## Ba5Tm8Zn4O21 (I4/m)
r2SCAN results
shear modulus G: 66.4 GPa
modulus of elasticity in tension: 172 GPa
Poisson's ratio (μ): 0.29
density ρ: 8.41 g/cm^3
bulk modulus (K): 138 GPa
Ranganathan–Ostoja-Starzewski anisotropy index: 0.65

## Mg3Ni2Sn3 (Cmcm, #63)
r2SCAN results
average Bader volume per Mg atom: 7.1 Å^3
average Bader volume per Ni atom: 21.2 Å^3
average Bader volume per Sn atom: 31.0 Å^3

## Mg2CoF6 (R3)
r²SCAN+U results
elastic constant C11: 112 GPa
elastic constant C12: 44.7 GPa
elastic constant C13: 44.1 GPa
elastic constant C33: 112 GPa
elastic constant C44: 39.2 GPa
elastic constant C14: -4.3 GPa

## Fr2VBr6 (I4/mmm)
r²SCAN+U+rVV10 results
energy above the convex hull: 5 meV atom⁻¹
density ρ: 5.28 g/cm^3
formation energy with SOC: -1.420 eV atom⁻¹

## FePdSbO6 (P-31c, #163)
HSE06 results
calculated minimum direct energy gap: 2.82 eV
calculated energy gap including spin-orbit interaction: 2.76 eV

## AgZn2AlTe4 (I-42m, #121)
r²SCAN+rVV10 results
elastic constant C11: 69.5 GPa
elastic constant C12: 41.4 GPa
elastic constant C13: 43.0 GPa
elastic constant C33: 68.2 GPa
elastic constant C44: 28.6 GPa
elastic constant C66: 28.3 GPa

## Y6C3Te (P21/m)
r2SCAN results
E_form: -0.64 eV atom⁻¹

## Ti4C2ON (P2/m, #10)
r2SCAN results
calculated E_gap: 0.00 eV

## HoMoO4Br (P-1)
HSE06 results
remark: 4f levels left out
calculated minimum direct energy gap: 3.27 eV

## CrAu6In (P4/mmm)
r2SCAN results
bulk modulus: 131 GPa

## RbCeMnSe3 (Cmcm, #63)
r²SCAN+rVV10 results
B/G: 2.27
longitudinal acoustic velocity: 2.89 km/s
transverse sound velocity: 1.52 km/s
average acoustic velocity: 1.70 km/s
TD: 162 K
glass limit of κ_lat: 0.34 W m-1 K-1

## orthorhombic Ta2NiSe5
r²SCAN+rVV10 results
ε″ (interband, 3 eV): 9.4
ε″ (interband, 5 eV): 9.4

## Ba3Ru2OsO9 (R-3m, #166)
r2SCAN results
E_form: -2.02 eV atom⁻¹

## InTiVF6 (C2/c)
r²SCAN+U results
⟨q_Bader⟩(In): 0.99 e
⟨q_Bader⟩(Ti): 2.19 e
⟨q_Bader⟩(V): 1.62 e
⟨q_Bader⟩(F): -0.80 e

## BeS (P63mc)
r²SCAN shifted to the HSE06 gap results
ordinary index no at 589 nm (E ⊥ c): 2.27
real part of the refractive index for E ∥ c at 589 nm: 2.28

## La4SbAs2Se (P2/m, #10)
r²SCAN+rVV10 results
elastic constant C46: 20.8 GPa

## Rb2NiRh3F12 (R-3m, #166)
r²SCAN+U results
n(F 2p) per atom summed over filled states: 5.6
centroid of the occupied F 2p PDOS (EF = 0): -6.22 eV

## BaCuBS3 (C2/m)
r2SCAN results
calculated E_gap: 1.31 eV

## Co2PdRhO6 (R3, #146)
r²SCAN+U results
volume per atom: 10.0 Å³ per atom

## Rb3Mg2PaSe6 (C2/m, #12)
r²SCAN+rVV10 results
⟨q_Bader⟩(Rb): 0.78 e
⟨q_Bader⟩(Mg): 1.69 e
⟨q_Bader⟩(Pa): 2.22 e
⟨q_Bader⟩(Se): -1.32 e

## Na3GdBr6 (P21/c)
r²SCAN+rVV10 results
Gd local moment: 6.97 μ_B

## La4Co (I41/amd)
r2SCAN results
elastic constant C11: 51.9 GPa
elastic constant C12: 27.4 GPa
elastic constant C13: 17.5 GPa
elastic constant C33: 43.6 GPa
elastic constant C44: 12.3 GPa
elastic constant C66: 14.9 GPa

## ZrNbAu (P4/nmm, #129)
r2SCAN results
elastic constant C11: 210 GPa
elastic constant C12: 108 GPa
elastic constant C13: 119 GPa
elastic constant C33: 232 GPa
elastic constant C44: 39.5 GPa
elastic constant C66: 64.2 GPa

## K2Cr2TiS6 (C2/m, #12)
r2SCAN results
calculated E_gap: 1.21 eV